formula; symmetry; case; method; remark; distance from the P atom to its nearest neighbour, Se (charge +3) [Å]
magnesium zinc selenide MgZnSe2; P-4m2, no. 115; P_i defect, atomically ordered alloy; DD-RSH-CAM; the guest may have taken a host atom's site; 2.27